Computed values

When Hhfac adsorbed on Ru(0001) (Hhfac: hexafluoroacetylacetone (enol)) is calculated with detailed balance with unit sticking on r2SCAN+rVV10//rev-vdW-DF2 (remark: the same calculation in rev-vdW-DF2 missed its lab check on binding energies), the desorption rate constant at 200 °C, log10(k/s⁻¹) is -10.9, the desorption rate constant at 300 °C, log10(k/s⁻¹) is -5.6 and the desorption rate constant at 400 °C, log10(k/s⁻¹) is -2.0.
When an In atom (bonded to 6 O; 2.92 Å from the defect) at interstitial H (charge -1; as H on metal; nearest metals Zn at 1.6 Å, In at 2.1 Å, In at 2.9 Å, In at 3.0 Å and In at 3.1 Å) in non-crystalline In–Ga–Zn oxide with [In]:[Ga]:[Zn] = 4:2:3 is calculated with r2SCAN meta-GGA (remark: not checked against measurements; a learned potential made the glass; usually not the lowest form at this charge; without the cell's charged background, about 0.2 eV higher per unit of positive charge; with the core hole its sign may differ), the initial-state contribution to the In 1s binding energy shift from the average over In atoms in the defect-free film is -0.30 eV and the In 1s BE shift (initial state only, same atom, defective minus pristine) is 0.01 eV.
When the splitting of CHCHC* into CHC* and CH* on the tetragonal WSi2(112) surface with silicon as the outermost layer is calculated with RPBE//rev-vdW-DF2 (remark: a much lower path may exist), the forward barrier Ea,fwd, referenced to the adsorbed reactant is 2.45 eV.
We ran CCSD(T) with measured sublimation enthalpies on the reaction MoI4(g) → Mo(s) + 2 I2(g) and found that its enthalpy of reaction at 298 K is 0.47 eV.